DFT results

BLYP gives VCrRu$_2$ [P4/mmm, #123] (remark: doubtful: the cell and its end members may not have kept one structure) an energy of mixing from VRu and CrRu in the Pm-3m structure of -37.11 meV/atom.